Task: estimate the PBEsol result for the point defect Mo(Ga) in GaAs (in the q = -1 charge state) (remark: from a small supercell, whose images affect the defect strongly; sensitive to a small gap between the defect's levels).
Answer: stretching force constant between molybdenum and each of its 4 nearest arsenic atoms 10.1 eV/Å²